Computed values

* tetragonal CHfNTi [P4/mmm, tetragonal]: r2SCAN (remark: doubtful: two programs disagree under PBEsol) ΔE<sub>f</sub> -1.58 eV atom⁻¹
* delafossite CuO<sub>2</sub>Sc [R-3m, rhombohedral]: vdW-DF-cx second-order elastic constant C<sub>33</sub> 391.6 GPa, second-order elastic constant C<sub>44</sub> 18.01 GPa, Voigt-Reuss-Hill Poisson ratio ν<sub>VRH</sub> 0.357, polycrystalline longitudinal elastic wave velocity v<sub>l</sub> 6.696 km s⁻¹, transverse sound velocity v<sub>t</sub> of the polycrystalline aggregate 3.155 km s⁻¹, Debye characteristic temperature from elastic data 453.0 K
* Fe11Si [Cmmm], no spin: AM05 (remark: doubtful: it includes the strain energy of another functional's geometry) relative energy vs. the run started from ferromagnetic order 55.24 meV per Fe atom
* orthorhombic CsKS [Pnma, orthorhombic]: SCAN ΔE<sub>f</sub> -1.28 eV atom⁻¹
* orthorhombic Ga<sub>5</sub>N<sub>3</sub>Se<sub>3</sub> [Pmm2, orthorhombic]: PBEsol ΔE<sub>f</sub> -0.42 eV atom⁻¹
* inverse perovskite AlNTi<sub>3</sub>, (111) in-plane biaxial strain of -3%: PET-OMAD-S (machine-learned potential) mean atomic volume 13.2 Å³/atom
* tetragonal Hf<sub>4</sub>PdPt [P4/mmm, tetragonal]: LDA N(E) within ~0.2 eV of E<sub>F</sub> 0.563 states/eV per atom
* cubic CaHgKSb [P-43m, cubic], at the lattice parameters of KBaHgSb: LDA (remark: doubtful) harmonic average of the effective mass of holes over crystal directions 0.370 mₑ